Simulation summary

vdW-DF3-opt1 predicts that the (100) surface of HfCuGe2 in P4/nmm (5.6 Å film) has an electron work function of 4.54 eV.
DD-RSH-CAM predicts that a neutral vacancy on the oxygen sublattice (V_O) (site 2 of 3) in ZrBaSiO5 in C2/c (32-atom cell) has a theoretical largest eigenvalue gap in the neighborhood of the Fermi level of 4.500 eV and a theoretical energy separation between the highest filled and lowest empty states of 4.500 eV.
DFT-LDA gives Pd7Mn3 in C2/m (remark: not the ground state) a magnetization M of 1.33 μB per atom.
HSE predicts that CsInBr3 in I4/mmm has a theoretical largest eigenvalue gap in the neighborhood of the Fermi level of 1.617 eV and a theoretical energy separation between the highest filled and lowest empty states of 1.617 eV.
optB86b-vdW predicts that neutral antisite titanium on the hafnium sublattice (Ti_Hf) (site 1 of 2) in SnTiHf2S8 in P3m1 (36-atom cell, from the pure elements) (remark: doubtful: it includes the strain energy of another functional's geometry) has a defect formation enthalpy ΔHf of 0.95 eV.
r²SCAN gives Cu substituting for Ta in TaCr2 in Fd-3m (1 in 8) a length of lattice vector a of 6.856 angstrom, an average nearest-neighbor distance at the 16-coordinate dopant site of 2.841 angstrom and a lattice volume change on a per-atom basis of -1.613 %.
r²SCAN gives manganese substituting for copper (Mn_Cu) in CuSbTe in Pnma (1 in 8) (remark: doubtful: the moment doesn't fit the electron count, so bands are partly filled on this k-mesh) a theoretical energy separation between the highest filled and lowest empty states of 0.000 eV.
HSE predicts that a (110) slab of Au4ZrSc5 in P4/mmm (4.7 Å film) has an electron work function of 3.55 eV.
BEEF-vdW gives zirconium substituting for tantalum (Zr_Ta) (site 1 of 2) in Nb4Ta3 in I4/mmm (1 in 15) a substitutional energy of 0.36 eV.
GGA-PBEsol predicts that hafnium substituting for zirconium (Hf_Zr) in SnCu2Zr in P6_3/mmc (1 in 8) has a substitutional energy of 0.32 eV.
mTASK gives a (001) slab of Al2Ru in I4/mmm (16.8 Å film) an electron work function of 2.16 eV.
PBE0 gives antimony substituting for bismuth (Sb_Bi) (site 1 of 2) in V2Bi4O11 in P-1 (1 in 8) a theoretical largest eigenvalue gap in the neighborhood of the Fermi level of 3.902 eV and a theoretical energy separation between the highest filled and lowest empty states of 3.902 eV.
HSE06+D3(BJ) predicts that neutral antisite platinum on the sulfur sublattice (Pt_S) (site 6 of 6) in PtNbHfS6 in P3m1 (36-atom cell, from the pure elements) (remark: doubtful: it includes the strain energy of another functional's geometry) has a defect formation enthalpy ΔHf of 2.56 eV.
GGA-PBEsol predicts that neutral antisite magnesium on the indium sublattice (Mg_In) in InIr2Mg in Fm-3m (32-atom cell) has a DOS within ~0.4 eV of EF of 0.449 states/eV per atom.
GGA-PBEsol predicts that BaZnIn in C2/m has a minimum nearest-neighbour distance of 2.646 angstrom.
HSE06+D3(BJ) predicts that a freestanding sheet of Bi4TiHf3 in Pmmn (2 layers) has an electron work function of 4.49 eV.